Simulation summary

Crystal	Case	Functional	Al-As distance (bond to the leaving group) [Å]	Magnitude of the imaginary frequency [cm-1]
second TS in the Al-As bond-breaking reaction of the AlAs model cluster AlCl2(H2O)-AsH2 with OH⁻(aq)	3 further explicit waters, etchant at 1 mol/L, hydrolysis; at this point: H transfer	B3LYP-D4/C-PCM	4.304	763
fourth transition state in the aqueous oxidation of the Al-As bond of AlCl2(H2O)-AsH2 (a cluster model of AlAs) by H2O2	3 further explicit waters, etchant at 1 mol/L, multistep oxidation; at this point: As-O forms, Al-As breaks and O-O breaks	B3LYP-D4/C-PCM	2.981	524